DFT results

Compound; Symmetry; System; Method; Remark; ΔH_f [eV per atom]
SnZnSSe; P3m1; sheet, 1 layer; hybrid DFT (HSE06); doubtful: it includes the strain energy of another functional's geometry; -0.54